Calculated properties

At the transition-state theory on optB88-vdW//r2SCAN+rVV10 (no better than guessing on published processes) level, the initial uptake of tricarbonyl(2,3-dimethylbutadiene)ruthenium after the inhibitor trimethoxy(propyl)silane (100 Pa; a layer with a one-molecule gap in each cell wherever it stays) on bare TiN(100) surface relative to an amorphous Si$_{3}$N$_{4}$ surface with NH$_{2}$ and NH densities of 4.3 and 4.3 nm⁻² (10 Pa precursor partial pressure) (remark: r2SCAN+rVV10 missed its lab check on sticking probabilities; first steps on ideal surfaces, not a film's selectivity; one patch of a glass that a learned potential made; the limits are for a further step that takes 1 s or no time; the slab has a lower form; this approach missed its lab check on selectivity) shows a lower limit of log10(uptake rate on TiN(100) / uptake rate on Si$_{3}$N$_{4}$) at 150 °C of 12.5 and a log10 of the TiN(100)/Si$_{3}$N$_{4}$ uptake rate ratio, upper limit, at 150 °C of 14.2.